First-principles data

Crystal; Symmetry; System; Method; Remark; Surface formation energy [J m-2]
BeSr2N2(211) surface; I4/mmm, No. 139; -; DFT (r2SCAN); -; 0.8
BaSO4(112) surface; I41/amd, No. 141; -; DFT (r2SCAN); -; 0.4
Zn3MoZr4(001) surface; P4/mmm, No. 123; -; DFT (r2SCAN); -; 1.6
Ti4As3(310) surface; I-43d, No. 220; -; DFT (r2SCAN); -; 1.3
MoMg3N4(010) surface; Pmn21, No. 31; -; DFT (r2SCAN); -; 1.2
AlYSe3(100) surface; Pm, No. 6; -; r2SCAN+rVV10; may be polar; 0.4
AlY3N2(10-11) surface; P63/mmc, No. 194; -; DFT (r2SCAN); -; 1.2
ZrRuZn4; F-43m; (110) surface; DFT (r2SCAN); -; 1.9